DFT (PBE) predicts that a V_N (q = 0) center (next to 4 Sc and 2 Y) in Sc2Y3AlN6 (P2/m, No. 10) (periodic cell with 24 atoms) has an average outward displacement of the defect's nearest neighbors of 0.068 angstrom and a largest host-atom relaxation distance of 0.180 angstrom. DFT (PBEsol) gives a W_Ge (q = 0) center in WMoGeSi3 (P4mm, No. 99) (periodic cell with 24 atoms) an average outward displacement of the defect's nearest neighbors of 0.001 angstrom and a largest host-atom relaxation distance of 0.026 angstrom. DFT (PBEsol) predicts that a neutral P vacancy (site 2 of 4) in GaAlP2 (P1) (32-atom cell) has an average outward displacement of the defect's nearest neighbors of -0.240 angstrom and a largest host-atom relaxation distance of 0.325 angstrom. DFT (r2SCAN) predicts that a neutral Se vacancy in rock-salt MgSe (Fm-3m) (32-atom cell) has an average outward displacement of the defect's nearest neighbors of -0.093 angstrom and a largest host-atom relaxation distance of 0.156 angstrom. DFT (PBE) gives a neutral Rb vacancy in rock-salt RbI (Fm-3m) (32-atom cell) an average outward displacement of the defect's nearest neighbors of 0.114 angstrom and a largest host-atom relaxation distance of 0.114 angstrom. DFT (PBE) gives a Hg_Se (q = 0) center in Cd2HgS2Se (P3m1, No. 156) (biaxial ε_∥ = +1.6%, (0001) plane in the ordered lattice's basis, cell size 24 atoms) an average outward displacement of the defect's nearest neighbors of 0.154 angstrom and a largest host-atom relaxation distance of 0.418 angstrom. rev-vdW-DF2 gives a neutral S-on-Mo antisite (next to 3 S and 3 Te) in Mo2SSeTe2 (P3m1) (24-atom cell) an average outward displacement of the defect's nearest neighbors of 0.100 angstrom and a largest host-atom relaxation distance of 0.128 angstrom. DFT (PBE) gives a neutral O vacancy (site 3 of 6) in MgGeO3 (P1) (30-atom cell) an average outward displacement of the defect's nearest neighbors of -0.029 angstrom and a largest host-atom relaxation distance of 0.302 angstrom. DFT (PBE) predicts that a neutral O vacancy in LaCuOTe (P4/nmm) (32-atom cell) has an average outward displacement of the defect's nearest neighbors of 0.081 angstrom and a largest host-atom relaxation distance of 0.082 angstrom. DFT (PBEsol) gives a V_Ta (q = 0) center in BaTaO3 (Pm-3m, No. 221) (periodic cell with 35 atoms) an average outward displacement of the defect's nearest neighbors of 0.188 angstrom and a largest host-atom relaxation distance of 0.244 angstrom. DFT (PBEsol) predicts that a V_B (q = 0) center in MoB4 (Immm, No. 71) (periodic cell with 40 atoms) has an average outward displacement of the defect's nearest neighbors of 0.089 angstrom and a largest host-atom relaxation distance of 0.295 angstrom. DFT (PBEsol) gives a V_C (q = 0) center (next to 4 C) in Si3C5 (P-43m, No. 215) (periodic cell with 32 atoms) an average outward displacement of the defect's nearest neighbors of 0.444 angstrom and a largest host-atom relaxation distance of 0.444 angstrom. DFT (PBEsol) predicts that a neutral O vacancy (site 1 of 3) in Ta2O5 (Cmmm) (under -1% of biaxial strain in the (001) plane, 28-atom cell) has an average outward displacement of the defect's nearest neighbors of 0.060 angstrom and a largest host-atom relaxation distance of 0.253 angstrom. DFT (PBEsol) gives a V_Ti (q = 0) center (site 1 of 2) in BaSrTi2O6 (P4mm, No. 99) (periodic cell with 30 atoms) an average outward displacement of the defect's nearest neighbors of 0.132 angstrom and a largest host-atom relaxation distance of 0.292 angstrom. DFT (r2SCAN) gives a V_C (q = 0) center in Hf4CN3 (Cmmm, No. 65) (periodic cell with 32 atoms) an average outward displacement of the defect's nearest neighbors of 0.044 angstrom and a largest host-atom relaxation distance of 0.051 angstrom. DFT (PBE) gives a V_Mn (q = 0) center in MnS (R-3m, No. 166) (periodic cell with 28 atoms) an average outward displacement of the defect's nearest neighbors of 0.137 angstrom and a largest host-atom relaxation distance of 0.151 angstrom. DFT (PBEsol) predicts that a neutral Ga-on-B antisite (site 1 of 2) in GaAl3B2N6 (Cm) (36-atom cell) has an average outward displacement of the defect's nearest neighbors of 0.258 angstrom and a largest host-atom relaxation distance of 0.269 angstrom. DFT (r2SCAN) gives a neutral Al vacancy in AlGaN2 (R-3m) (52-atom cell) an average outward displacement of the defect's nearest neighbors of 0.146 angstrom and a largest host-atom relaxation distance of 0.147 angstrom. rev-vdW-DF2 predicts that a V_W (q = 0) center (next to 3 Se and 3 Te) in W2Mo2SeTe7 (P3m1, No. 156) (periodic cell with 36 atoms) has an average outward displacement of the defect's nearest neighbors of 0.004 angstrom and a largest host-atom relaxation distance of 0.199 angstrom. DFT (PBE) gives a Sn_Si (q = 0) center (site 2 of 2) in SnGe3Si2N8 (Pm, No. 6) (periodic cell with 28 atoms) an average outward displacement of the defect's nearest neighbors of 0.208 angstrom and a largest host-atom relaxation distance of 0.489 angstrom. DFT (r2SCAN) gives a neutral Se vacancy (site 2 of 2) in Pb5S2Se3 (C2/m) (30-atom cell) an average outward displacement of the defect's nearest neighbors of -0.076 angstrom and a largest host-atom relaxation distance of 0.100 angstrom. DFT (PBEsol) predicts that a V_Nb (q = 0) center in Ta4NbC5 (R-3m, No. 166) (periodic cell with 40 atoms) has an average outward displacement of the defect's nearest neighbors of 0.026 angstrom and a largest host-atom relaxation distance of 0.075 angstrom. DFT (PBEsol) predicts that a neutral Nb vacancy in L12 NbCo3 (Pm-3m) (32-atom cell) has an average outward displacement of the defect's nearest neighbors of -0.105 angstrom and a largest host-atom relaxation distance of 0.105 angstrom. DFT (PBE) predicts that a Zn_Ge (q = 0) center in Zn2SnGeO6 (R3, No. 146) (periodic cell with 40 atoms) has an average outward displacement of the defect's nearest neighbors of 0.122 angstrom and a largest host-atom relaxation distance of 0.188 angstrom.